TaZrSi2 in R-3m
functional: PBEsol
enthalpy of formation: -0.44 eV per atom

PdPt2 in P-3m1, #164
functional: SevenNet-l3i5 (machine-learned potential)
enthalpy of formation: -0.02 eV per atom

In4NPSb2 in R3m, #160
functional: PBE
enthalpy of formation: 0.09 eV per atom

HgGaSSe in P-6m2, #187
functional: LDA
remark: doubtful: it includes the strain energy of another functional's geometry
enthalpy of formation: -0.22 eV per atom

Pb2SnI6 in P3m1, #156
functional: MS2
remark: doubtful: it includes the strain energy of another functional's geometry
enthalpy of formation: -0.68 eV per atom

delta2-molybdenum mononitride
functional: PET-OMAD-S (machine-learned potential)
remark: doubtful: it includes the strain energy of another functional's geometry
enthalpy of formation: -0.62 eV per atom
experiment: MoN (phase not stated): formation enthalpy = -70 kJ/mol

Sr2OI2 in Cmmm
functional: SevenNet-0+D3(BJ) (machine-learned potential)
enthalpy of formation: -2.26 eV per atom

delta′-niobium nitride in P63/mmc, #194
functional: LDA
remark: doubtful: it includes the strain energy of another functional's geometry
enthalpy of formation: -1.56 eV per atom
experiment: NbN (phase not stated): formation enthalpy = -56.2 kcal/mol (298 K)

BaPbNb2O6 in P4/mmm, #123
functional: PBEsol
enthalpy of formation: -2.51 eV per atom

TaV6N7 in R-3
functional: r2SCAN
enthalpy of formation: -1.17 eV per atom

ilmenite-type ZnGeO3 in R-3
functional: PBE
remark: doubtful: it includes the strain energy of another functional's geometry
enthalpy of formation: -1.53 eV per atom

SrCdF4 in R-3m, #166
functional: PBE
enthalpy of formation: -3.17 eV per atom

Ba2SbNbSe6 in P-3m1
functional: PBEsol
enthalpy of formation: -1.05 eV per atom

Pb2TiRuO6 in P4/mmm
functional: r2SCAN
remark: doubtful
enthalpy of formation: -1.82 eV per atom

ScB7N8 in Cmm2, #35
functional: PBE+D3(BJ)
enthalpy of formation: -0.96 eV per atom

SnGe2Sb2Te6 in R3m, #160
functional: rev-vdW-DF2
enthalpy of formation: -0.13 eV per atom

NaLaZr2O6 in Pmma, #51, Pmma order with 33% unlike pairs
functional: PBEsol
enthalpy of formation: -3.31 eV per atom

MgZnSe2 in Pmc21, #26
functional: LDA
enthalpy of formation: -0.91 eV per atom

Bi2InSb3Te9, isolated sheet
functional: PBEsol
enthalpy of formation: -0.14 eV per atom

cobalt monophosphide in Fm-3m, #225
functional: r2SCAN
enthalpy of formation: 0.03 eV per atom
experiment: CoP (orthorhombic, Pnma): formation enthalpy = -30 kcal/mol (298 K)

W4PI in P4mm, #99
functional: PBE
remark: doubtful: it includes the strain energy of another functional's geometry
enthalpy of formation: 0.27 eV per atom

lead telluride in P63/mmc, #194
functional: PBEsol
enthalpy of formation: -0.24 eV per atom
experiment: PbTe (Fm-3m): formation enthalpy = -70.7 kJ/mol (298 K)

Mn6GaBi in P-6m2, #187
functional: r2SCAN+rVV10
remark: doubtful: it includes the strain energy of another functional's geometry
enthalpy of formation: 0.24 eV per atom

YSc2N3 in P-3m1
functional: PBE
enthalpy of formation: -1.81 eV per atom